Calculated properties

Within r2SCAN+U shifted to the HSE06 gap, VNaRb<sub>2</sub>OF<sub>5</sub> (I4mm) is found to have an index of refraction at 589 nm for light polarized perpendicular to the c-axis of 1.50 and a refractive index along the c axis at 589 nm of 1.67.
the Ca-Y-Zn compound Ca<sub>2</sub>YZn<sub>3</sub> (Cmmm) was studied in r²SCAN, where its K<sub>0</sub> equals 44 GPa.
the Hf-Cu compound Hf<sub>2</sub>Cu<sub>3</sub> (I4/mmm) was studied in r²SCAN, where its volume per atom equals 15.6 Å³ per atom.
Within r²SCAN, the V-Cr-Ru-Al compound VCrRuAl (F-43m) is found to have an elastic constant C<sub>11</sub> of 305 GPa, an elastic constant C<sub>12</sub> of 125 GPa and an elastic constant C<sub>44</sub> of 134 GPa.
Within r2SCAN+rVV10, ScNaPo<sub>2</sub> (R-3m) is found to have an energy offset between the first and second valence bands of 0.00 eV.
Within r²SCAN, Na<sub>2</sub>MgSn<sub>2</sub>S<sub>6</sub> (sodium magnesium tin sulfide) (C2/m) is found to have a hole effective mass along the a axis of 0.47 m_0, a hole effective mass along b of 0.63 m_0 and a hole effective mass m<sub>h</sub>* normal to the (001) plane of 9.5 m_0.
Within r2SCAN+rVV10, the Ba-Rh-Pd compound Ba<sub>12</sub>RhPd<sub>5</sub> (C2/m) is found to have a mean Ba Bader volume of 45.2 Å3, a mean Rh Bader volume of 41.2 Å3 and a mean Pd Bader volume of 42.7 Å3.
In the lab, V2AlC (P63/mmc) shows a density of 4.81 g/cm³ (polycrystal). vanadium aluminum carbide (R-3m) was studied in r²SCAN, where its ρ equals 4.84 g/cm³.
Within r²SCAN, MgRh4Zn8 (I4/mmm) is found to have a L* value of 75, an a* value of 2, a CIELAB b* (+ yellow, − blue) of 7 and a chroma in the CIE L*a*b* colour space of 8.
Within r²SCAN, the Ti-Ag-Zn compound TiAg<sub>2</sub>Zn<sub>4</sub> (Cmmm) is found to have an unscreened Drude plasma energy of 5.07 eV, a minimum unscreened plasma energy over polarizations of 4.93 eV, a lowest plasmon frequency of 11.86 eV, a plasmonic quality factor −ε<sub>1</sub>/ε<sub>2</sub> at 633 nm of 0.21, a solar energy absorption of an opaque layer of 35 % and a visible light transmittance of a 10 nm film of 15 %.
RbCaGaF<sub>6</sub> (rubidium calcium gallium fluoride) (Imma) was studied in r²SCAN, where its energy offset between the first and second valence bands equals 0.00 eV.
PrCsGeI<sub>6</sub> (P312) was studied in r2SCAN+rVV10, where its in-plane (ab) hole effective mass equals 3.5 m_0 and its effective mass of holes in the c direction equals 5.2 m_0.